{"formula": "molybdenum monocarbide (MoC)", "sg": "P6̄m2", "case": "vacancy-assisted iron migration, on Mo's site, paired with a vacancy of Mo", "xc": "optB86b-vdW on r2SCAN geometries", "remark": "not checked against measurements; activation energies built on it missed their lab check", "E_m in the (001) plane [eV]": 3.11, "E_m (3D), upper bound [eV]": 3.45, "peak energy of the highest impurity–vacancy exchange step, measured from the most strongly bound impurity–vacancy pair [eV]": 2.56}